Computed values

Formula & Method & Remark & Result \\
\hline
melt-quenched amorphous Al$_{0.7}$Si$_{0.22}$Ti$_{0.08}$O$_{1.65}$ & r²SCAN with HSE06's shift & a learned potential made the glass & calculated optical band gap (Tauc) 4.61 eV; refractive index n at λ = 633 nm 1.691 \\
amorphous Si45As25Se30 & r²SCAN with HSE06's shift & a learned potential made the glass; this method failed a lab check: Tauc gap, between like materials & calculated optical band gap (Tauc) 1.63 eV \\